Calculated properties

We ran HSE03 on Ru₂CoNi₃Al₆ (P3m1, trigonal) and found that its density of states within about 0.4 eV of the Fermi level is 0.386 states/eV per atom. We ran LDA on Nb_Hf (13-fold site) in Hf₆CoZn₂ (P-62m, hexagonal) (dopant: Nb, 16.7%) and found that its density of states within about 0.4 eV of the Fermi level is 1.108 states/eV per atom. When Cu₇Si (Immm, orthorhombic) is calculated with r2SCAN+rVV10, the density of states within about 0.4 eV of the Fermi level is 0.266 states/eV per atom. When CoVS3 (P21/m) is calculated with LDA, the density of states within about 0.4 eV of the Fermi level is 0.576 states/eV per atom. We ran WC on neutral V_Sn in Hf₅AlSn₂ (C2/c, monoclinic) (32-atom simulation cell) and found that its density of states within about 0.4 eV of the Fermi level is 0.908 states/eV per atom. We ran r2SCAN+SOC on Nb_Hf in HfAuCu₄ (F-43m, cubic) (1 out of 4) and found that its density of states within about 0.4 eV of the Fermi level is 0.421 states/eV per atom. We ran r2SCAN on Pt_Pd in NbPdSi (Pnma, orthorhombic) (1 out of 8) and found that its density of states within about 0.4 eV of the Fermi level is 0.523 states/eV per atom. When RuFeRhGa (F-43m, cubic) is calculated with r2SCAN, the density of states within about 0.4 eV of the Fermi level is 0.475 states/eV per atom, the spin polarisation near the Fermi level is 49.54 % and the largest spin moment on one atom is 3.262 μB. When neutral Scᵢ in Sc₆As₃PS₂ (C2/m, monoclinic) (36-atom simulation cell) is calculated with PBEsol, the density of states within about 0.4 eV of the Fermi level is 0.412 states/eV per atom. When neutral V_Ni (5-fold site) in Ca₂Ni₃GaGe₄ (P-4m2, tetragonal) (30-atom simulation cell) is calculated with HSE06, the density of states within about 0.4 eV of the Fermi level is 0.333 states/eV per atom. We ran rVV10 on neutral Zrᵢ in Zr₃TaSe₇Te (Cm, monoclinic) (36-atom simulation cell) and found that its density of states within about 0.4 eV of the Fermi level is 0.380 states/eV per atom. We ran HSE06 on neutral Sc_Pt in Sc₃Pt₂Au (P4/mmm, tetragonal) (24-atom simulation cell) (remark: doubtful: the average over energy may be far from the value at the Fermi level itself, and can even change the other way) and found that its density of states within about 0.4 eV of the Fermi level is 0.465 states/eV per atom. When MgZr4Zn (P4/mmm) is calculated with LDA, the density of states within about 0.4 eV of the Fermi level is 0.965 states/eV per atom. We ran r2SCAN on Ta_Nb (site 1 of 2) in Hf₂ZrNb₂S₁₀ (P3m1, trigonal) (1 out of 6) and found that its density of states within about 0.4 eV of the Fermi level is 0.304 states/eV per atom. We ran vdW-DF2 on Cd_Pb in L12 UPb₃ (1 out of 24) (remark: not the ground state) and found that its density of states within about 0.4 eV of the Fermi level is 2.004 states/eV per atom, its spin polarisation near the Fermi level is 64.94 %, its net spin moment of the cell is 20.62 μB and its largest spin moment on one atom is 2.392 μB. We ran HISS on Re₃SnS₄Te₄ (R3m, rhombohedral) and found that its density of states within about 0.4 eV of the Fermi level is 0.317 states/eV per atom. When Se substituting for S in rock-salt YS (Fm-3m) (6.25% Se) is calculated with PBEsol, the density of states within about 0.4 eV of the Fermi level is 0.453 states/eV per atom. When neutral v_Hf in HfV₂Ga₄ (I4/mmm, tetragonal) (28-atom simulation cell) is calculated with r2SCAN, the density of states within about 0.4 eV of the Fermi level is 0.470 states/eV per atom. We ran r2SCAN+SOC on neutral Rh_Pt in Sc₂Rh₄Pt₂B (I4/mmm, tetragonal) (36-atom simulation cell) and found that its density of states within about 0.4 eV of the Fermi level is 0.635 states/eV per atom. We ran PBEsol on Mo_Bi in Pt₂Bi₃Te (P-3, trigonal) (1 out of 18) and found that its density of states within about 0.4 eV of the Fermi level is 0.491 states/eV per atom. When neutral Sb_Ga (next to 1 P and 3 Sb) in Ga₃Al₂P₂Sb₃ (R3m, rhombohedral) (30-atom simulation cell) is calculated with r2SCAN (remark: doubtful: the average over energy may be far from the value at the Fermi level itself, and can even change the other way), the density of states within about 0.4 eV of the Fermi level is 0.090 states/eV per atom. When MgAg₆Al (P-6m2, hexagonal) is calculated with LDA (remark: doubtful), the density of states within about 0.4 eV of the Fermi level is 0.311 states/eV per atom. When Ge_Si (site 1 of 5) in VCo₂NiSi₅ (P3m1, trigonal) (1 out of 20) is calculated with r2SCAN, the density of states within about 0.4 eV of the Fermi level is 0.264 states/eV per atom. We ran r2SCAN on AgPd₃Au₂Sn₈ (Pm, monoclinic) and found that its density of states within about 0.4 eV of the Fermi level is 0.350 states/eV per atom and its energy of mixing from Pd2AuSn4 and Ag2AuSn4 in the R-3m structure is 6.049 meV/atom.